Simulation summary

PBE gives Heusler TmAg₂In a density of 9.89 g/cm³, an energy above competing phases of -40 meV/atom and a states at Fermi level of 0.36 per eV per atom.

r2SCAN+U+rVV10 predicts that GaVCl3 (Cmcm) has a density of 3.05 g/cm³ and an energy above competing phases of 115 meV/atom.

PBE predicts that NaVN₂ (I-42d, #122) has a density of 3.06 g/cm³ and a cohesive energy of 4.98 eV/atom.

r2SCAN predicts that Ti₂VB₄C (P6₃/mmc, #194) has a density of 4.85 g/cm³, an energy above competing phases of 51 meV/atom, a cohesive energy of 6.74 eV/atom and a states at Fermi level of 0.26 per eV per atom.

r2SCAN predicts that Na₃H₂(BH₄) (Cc, #9) has a density of 1.12 g/cm³ and a cohesive energy of 2.66 eV/atom.

r2SCAN predicts that K₄CdAs₂ (R-3m, #166) has a density of 2.58 g/cm³, an energy above competing phases of -49 meV/atom and a cohesive energy of 2.01 eV/atom.

r2SCAN+rVV10 predicts that CsCaCl₃ (Cmcm, #63) has a density of 3.07 g/cm³ and a cohesive energy of 4.03 eV/atom. As measured, CsCaCl3 (Pm-3m) has a density of 2.9 g/cm³.

r2SCAN predicts that DyPt₂Al (P6₃/mmc, #194) has a density of 13.01 g/cm³, an energy above competing phases of 18 meV/atom and a states at Fermi level of 0.46 per eV per atom.

r2SCAN predicts that C40 TaSi2 (P6422) has a density of 9.11 g/cm³, an energy above competing phases of -104 meV/atom, a cohesive energy of 6.22 eV/atom and a states at Fermi level of 0.31 per eV per atom. Measurements on it find a density of 9.14 g/cm³ (hexagonal, theoretical density).

r2SCAN+U predicts that α-SrCr₂O₄ has a density of 4.82 g/cm³ and an energy above competing phases of -82 meV/atom.

r2SCAN predicts that RbHg (P6₃/mmc, #194) has a density of 5.07 g/cm³, an energy above competing phases of 47 meV/atom, a cohesive energy of 0.81 eV/atom and a states at Fermi level of 0.60 per eV per atom.

r2SCAN+rVV10 predicts that RbH₂SBr (Pmma, #51) has a density of 2.48 g/cm³, an energy above competing phases of 33 meV/atom and a cohesive energy of 2.88 eV/atom.

r2SCAN gives Hg₄ReO₄ (Fddd, #70) a density of 7.70 g/cm³, an energy above competing phases of 32 meV/atom, a cohesive energy of 3.23 eV/atom and a states at Fermi level of 0.08 per eV per atom.

PBE gives Cs₂AgCrS₄ (I-4, #82) a density of 3.75 g/cm³, a cohesive energy of 3.30 eV/atom and a states at Fermi level of 0.57 per eV per atom.

r2SCAN predicts that LaPt2Tl (Pmma) has a density of 13.27 g/cm³, an energy above competing phases of 24 meV/atom, a cohesive energy of 5.21 eV/atom and a states at Fermi level of 0.45 per eV per atom.

r2SCAN predicts that CsAu₂F₇ (C2/c, #15) has a density of 5.94 g/cm³, an energy above competing phases of 7 meV/atom and a cohesive energy of 3.01 eV/atom.

PBE predicts that VO₂ (P4₂/nmc, #137) has a density of 3.21 g/cm³, an energy above competing phases of 168 meV/atom, a cohesive energy of 6.08 eV/atom and a states at Fermi level of 0.49 per eV per atom. In the lab, VO2 (P21/c) shows a cohesive energy of 5.96 eV per atom (heats of formation). In the lab, VO2 (monoclinic, P21/c) shows a density of 4.65 g/cm³ (X-ray density).

r2SCAN predicts that perovskite GdScO₃ has a density of 6.64 g/cm³, an energy above competing phases of -6 meV/atom and a cohesive energy of 7.11 eV/atom. Experiment gives it a density of 6.638 g/cm³ (perovskite, from unit-cell volume).

r2SCAN+rVV10 predicts that Ta₃BN (Pnma, #62) has a density of 15.17 g/cm³, an energy above competing phases of 34 meV/atom, a cohesive energy of 8.20 eV/atom and a states at Fermi level of 0.36 per eV per atom.

r2SCAN gives Fe₂ZnGa₅ (Pnnm, #58) a density of 6.96 g/cm³, an energy above competing phases of 34 meV/atom, a cohesive energy of 3.18 eV/atom and a states at Fermi level of 0.01 per eV per atom.

r2SCAN predicts that FeBe₄Si (F-43m, #216) has a density of 4.06 g/cm³, an energy above competing phases of -33 meV/atom and a cohesive energy of 4.25 eV/atom.

r2SCAN predicts that ZnP₂O₆ (I-42m, #121) has a density of 2.21 g/cm³ and a cohesive energy of 5.00 eV/atom. Measurements on ZnP2O6 (amorphous) find a density of 2.88 g/cm³ (melt-quenched glass).

PBE predicts that Tl2HgO2F4 (Ccce) has a density of 8.93 g/cm³, an energy above competing phases of 36 meV/atom, a cohesive energy of 2.90 eV/atom and a states at Fermi level of 0.08 per eV per atom.

r2SCAN gives Mg₂IrH₇ (Fm-3m, #225) a density of 5.60 g/cm³, an energy above competing phases of 162 meV/atom and a cohesive energy of 2.91 eV/atom.